At the LAK on r²SCAN geometries level, a Zn atom (bonded to 4 O; 3.90 Å from the defect) at interstitial H (charge -1; as H on metal; nearest metals Zn at 1.6 Å, Ga at 2.6 Å, Zn at 2.7 Å, Zn at 3.0 Å and Ga at 3.0 Å) in amorphous ternary oxide containing gallium and zinc in a mole ratio of 1 to 5 (remark: such values missed their lab check; a learned potential made the glass; usually not the lowest form at this charge; includes a lasting rearrangement of the glass) shows a ⁶⁷Zn NQCC (C_Q) of 14.1 MHz. At the r²SCAN level, a Zn atom (bonded to 4 O; 3.78 Å from the defect) at an O vacancy (charge 0; the missing O was bonded to 2 Ga and 2 Zn; nearest metals Ga at 1.5 Å, Zn at 1.6 Å, Zn at 2.3 Å, Ga at 2.7 Å and Ga at 3.5 Å) in a-In–Ga–Zn–O with cation ratio In:Ga:Zn = 1:3:6 (remark: such values missed their lab check; a learned potential made the glass) shows a ⁶⁷Zn NQCC (C_Q) of -13.9 MHz and a η (EFG) of 0.82.